amorphous InGaO_x (In/Ga = 1/5), O atom (bonded to 2 Ga; 3.89 Å from the defect) at interstitial H (charge +1; as a hydroxyl; nearest metals Ga at 2.4 Å, Ga at 2.5 Å, Ga at 2.6 Å, In at 2.8 Å and Ga at 2.8 Å)
functional: LAK on r2SCAN geometries
remark: such values missed their lab check; a learned potential made the glass
¹⁷O QCC (C_Q): 4.17 MHz

amorphous InZnO_x (In/Zn = 1/1), O atom (bonded to 4 In at 2.06 to 2.51 Å), sample 5, generated by quenching, no defect introduced
functional: LAK on r2SCAN geometries
remark: such values missed their lab check; a learned potential made the glass
¹⁷O QCC (C_Q): -2.25 MHz

amorphous In-Ga-Zn oxide (In:Ga:Zn = 1:1:2), O atom (bonded to 2 Ga and 1 Zn; to 2 Ga without the defect; 3.68 Å from the defect) at interstitial H (charge +1; as a hydroxyl; nearest metals Ga at 2.5 Å, In at 2.7 Å, Zn at 2.7 Å, Zn at 2.7 Å and Zn at 2.9 Å)
functional: LAK on r2SCAN geometries
remark: such values missed their lab check; a learned potential made the glass
¹⁷O QCC (C_Q): 5.31 MHz

amorphous Ga-Zn oxide (Ga:Zn = 1:2), O atom (bonded to 1 Ga and 3 Zn; 2.95 Å from the defect) at an O vacancy (charge +2; the missing O was bonded to 1 Ga and 2 Zn; nearest metals Zn at 2.4 Å, Ga at 2.4 Å, Zn at 3.0 Å, Zn at 3.2 Å and Zn at 3.5 Å)
functional: LAK on r2SCAN geometries
remark: such values missed their lab check; a learned potential made the glass
¹⁷O QCC (C_Q): -2.75 MHz